## C₅₁H₃₃Cl₃O₄S₄ in P1, P = 2 GPa
r²SCAN+D3(BJ) results
remark: doubtful: the cell isn't fully relaxed
conduction-band effective mass: 4.79 mₑ

## C28H18P6 in P-1
r²SCAN+D3(BJ) results
remark: doubtful
conduction-band effective mass: 0.56 mₑ